Calculated properties

## rhombohedral ZnInGaO₄ (indium gallium zinc oxide) (#160), Cr_{Zn} center
r2SCAN with HSE06 band edges results
triple donor level (3+/2+) above Ev: 0.71 eV
triple donor level (3+/2+) below Ec: 2.29 eV
double donor level (2+/1+) above Ev: 2.31 eV
double donor level (2+/1+) below Ec: 0.69 eV